Computed values

C20H10O2 (C2/c) by r2SCAN -> r2SCAN gap without the coupling 1.99 eV
AgIn2AsS2 (I-4m2) by r2SCAN -> r2SCAN gap without the coupling 0.28 eV
C7H7NO (P21/c) by r2SCAN -> r2SCAN gap without the coupling 3.04 eV
RbPbPS4 (P212121) by r2SCAN -> r2SCAN gap without the coupling 2.72 eV